First-principles data

According to DD-RSH-CAM, a Ba atom occupying a Ti lattice site in anatase TiO<sub>2</sub> has a distance from the Ba atom to its nearest neighbour, O (charge 0) of 2.34 Å, a displacement of the Ba atom from the lattice site (charge 0) of 0.88 Å, a distance from the Ba atom to its nearest neighbour, O (charge -2) of 2.29 Å and a displacement of the Ba atom from the lattice site (charge -2) of 0.35 Å.